| Compound | Space group | Functional | E_f [eV/atom] |
|---|---|---|---|
| Cd4HgO5 | I4/m | r2SCAN | -1.06 |